Calculated properties

HBr on hydroxylated m-ZrO2 (-111) with 2.3 on-top OH, 2.3 bridging OH and 2.3 co-adsorbed H2O molecules per nm², 0.75 intact molecules per nm²; r2SCAN+rVV10 (remark: not checked against measurements; at best metastable, as a reacted form is lower in r2SCAN+rVV10); binding energy to the surface (negative if bound): -0.43 eV
NH2 adsorbed on α-quartz SiO2(10-10) with 7.6 vicinal silanols per nm², coverage 0.76 per nm², intact; RPBE-D3//r2SCAN+rVV10 (remark: the same calculation in r2SCAN+rVV10 missed its lab check); binding energy to the surface (negative if bound): -0.49 eV
Ir(EtCp)(chd) adsorbed on Ir(111) precovered with 3.7 NH per nm², 1.61 nm² cell, chd: 1,3-cyclohexadiene; optB88-vdW//rev-vdW-DF2 (remark: the same calculation in rev-vdW-DF2 missed its lab check on clean surfaces; the layer has a lower arrangement that the search missed; the search may have missed a lower arrangement of the layer); ΔE_ads (negative for stable adsorption): -1.14 eV
acetylacetone (enol) adsorbed on bare tetragonal SrTiO3(001), TiO2-ended, 0.83 intact molecules per nm²; HSE06-D3//r2SCAN+rVV10 (remark: the real surface's reconstruction is left out; at best metastable, as a reacted form is lower in r2SCAN+rVV10); binding energy to the surface (negative if bound): -1.79 eV
AlEt3 adsorbed on aminated monoclinic HfO2(001), with 3.8 bridging NH2 and 3.8 bridging OH per nm², 0.95 intact molecules per nm²; RPBE-D3//r2SCAN+rVV10 (remark: not checked against measurements; counts from the monomer, though the vapour can be largely dimers; the surface is metastable, as it has a lower form); binding energy to the surface (negative if bound): -1.55 eV
acetic acid adsorbed on fluorinated α-Al2O3(1-102), with 8.2 terminal F and 8.2 bridging F per nm², 0.82 intact molecules per nm²; RPBE-D3//r2SCAN+rVV10 (remark: not checked against measurements; the surface is metastable, as it has a lower form; a bond of the surface opens); binding energy to the surface (negative if bound): -1.97 eV
Al(CH3CH(CH2)CH3)3 adsorbed on Al-terminated RuAl(100) precovered with 1.2 chd per nm², 1.61 nm² cell, chd: 1,3-cyclohexadiene; rev-vdW-DF2 (remark: this method missed its lab check on clean surfaces); ΔE_ads (negative for stable adsorption): -1.05 eV
adsorbed Al(CH3)2Cl on Al-terminated Al3Ta(110) carrying 7.2 pre-adsorbed Br per nm², A = 1.4 nm²; optB88-vdW//rev-vdW-DF2 (remark: the same calculation in rev-vdW-DF2 missed its lab check on clean surfaces; the surface itself rearranges; the layer rearranges into a lower form than its reference; may include a further rebuilding of the surface); ΔE_ads (negative for stable adsorption): -0.68 eV
OH adsorbed on the clean adatom–rest-atom reconstructed Si(111)-(2×2) surface, 0.65 intact molecules per nm²; HSE06-D3//r2SCAN+rVV10 (remark: the same calculation in r2SCAN+rVV10 missed its lab check; the gap nearly closes, so it's sensitive to the cell and method); binding energy to the surface (negative if bound): -4.42 eV
SiH3(NiPr2) adsorption complex on an isolated two-dimensional WS2 single layer, 0.72 intact molecules per nm²; rev-vdW-DF2//r2SCAN+rVV10 (remark: not checked against measurements); binding energy to the surface (negative if bound): -0.51 eV
ZnEt2 adsorbed on GaAs(110), with one OH on each top Ga and one H on each top As, coverage 0.74 per nm², intact; HSE06-D3//r2SCAN+rVV10 (remark: not checked against measurements; the surface is metastable, as it has a lower form); binding energy to the surface (negative if bound): -0.88 eV
adsorbed Si3H8 on the Si-terminated CoSi2(111) slab with a preadsorbed iPr-amd coverage of 1.3 nm⁻², 1.49 nm² cell, iPr-amd: N,N'-diisopropylacetamidinate; rev-vdW-DF2 (remark: this method missed its lab check on clean surfaces); ΔE_ads (negative for stable adsorption): -0.40 eV
dicobalt hexacarbonyl tert-butylacetylene adsorbed on bare TiN(111), ending in Ti, 0.68 intact molecules per nm²; vdW-DF2 (remark: the same calculation in r2SCAN+rVV10 missed its lab check; partly dissociated, with a bond stretched by over 18%; at best metastable, as a reacted form is lower in r2SCAN+rVV10); binding energy to the surface (negative if bound): -10.26 eV
SiCl2F2(ads) on the mixed Ni–Si termination of NiSi(010) (unit cell edges b < a < c); r2SCAN+rVV10//rev-vdW-DF2 (remark: the same calculation in rev-vdW-DF2 missed its lab check); ΔE_ads (negative for stable adsorption): -0.38 eV; E_f (vs. HF(g), SiH4(g), HCl(g), H2(g)): -4.80 eV
CH3CHO/Ni(111) adsorption system; r2SCAN+rVV10//rev-vdW-DF2 (remark: the same calculation in rev-vdW-DF2 missed its lab check); ΔE_ads (negative for stable adsorption): -1.16 eV; ΔE_form with CH4, H2O and H2 gases as the energy reference: 1.71 eV
RuCp2 adsorbed on GaN(0001), with three F for every four top Ga atoms, 0.95 intact molecules per nm²; rev-vdW-DF2//r2SCAN+rVV10 (remark: not checked against measurements; the slab has an unscreened polarization field; a bond of the surface opens); binding energy to the surface (negative if bound): -1.30 eV
Rh(CH2CHCH2)3 adsorbed on Rh(211) precovered with 7.9 O per nm², 1.78 nm² cell; RPBE//rev-vdW-DF2 (remark: the same calculation in rev-vdW-DF2 missed its lab check on clean surfaces); ΔE_ads (negative for stable adsorption): 0.82 eV
SiCl4 adsorbed on Si-terminated C54-TiSi2(111) precovered with 3.3 (Cp) per nm², A = 1.82 nm²; optB88-vdW//rev-vdW-DF2 (remark: the same calculation in rev-vdW-DF2 missed its lab check on clean surfaces); ΔE_ads (negative for stable adsorption): -0.54 eV
I adatom on CH3O-precovered, Si-terminated NbSi2(10-12) (7.8 CH3O per nm²), A = 1.53 nm²; RPBE//rev-vdW-DF2 (remark: the same calculation in rev-vdW-DF2 missed its lab check on clean surfaces; the surface itself rearranges); ΔE_ads (negative for stable adsorption): -0.86 eV; E_ads − E_ads(clean surface), positive if weaker: 1.39 eV
ScCp2Cl adsorbed on Al/Sc-terminated Al3Sc(111) precovered with 6.9 Cl per nm², 2.03 nm² cell; r2SCAN+rVV10//rev-vdW-DF2 (remark: the same calculation in rev-vdW-DF2 missed its lab check on clean surfaces; an adsorbed state may be short-lived); ΔE_ads (negative for stable adsorption): -1.18 eV; E_ads − E_ads(clean surface), positive if weaker: 0.23 eV
SiMe3(NMe2) adsorbed on amorphous Ta2O5 with 4.7 OH per nm², 0.79 intact molecules per nm²; r2SCAN+rVV10 (remark: not checked against measurements; one small patch, and a learned potential made the glass; the surface is metastable, as it has a lower form; at best metastable, as a reacted form is lower in r2SCAN+rVV10); binding energy to the surface (negative if bound): -1.34 eV
CH3 adsorbed on Ru(0001) precovered with 1.3 dmbd per nm², 1.59 nm² cell, dmbd: 2,3-dimethylbutadiene; optB88-vdW//rev-vdW-DF2 (remark: the same calculation in rev-vdW-DF2 missed its lab check on clean surfaces); ΔE_ads (negative for stable adsorption): -2.20 eV
CoCp(CO)2 adsorbed on Co/Si-terminated CoSi(100) precovered with 5.1 CH3 per nm², A = 1.56 nm²; RPBE//rev-vdW-DF2 (remark: the same calculation in rev-vdW-DF2 missed its lab check on clean surfaces); ΔE_ads (negative for stable adsorption): 0.24 eV; E_ads − E_ads(clean surface), positive if weaker: 1.03 eV
AlH(CH3)2_ad on the CoAl(110) facet terminated by both Al and Co and already bearing Cl adatoms at an areal density of 6.6 nm⁻², A = 0.91 nm²; r2SCAN+rVV10//rev-vdW-DF2 (remark: the same calculation in rev-vdW-DF2 missed its lab check on clean surfaces; the slab's lower magnetic state isn't used); ΔE_ads (negative for stable adsorption): -2.26 eV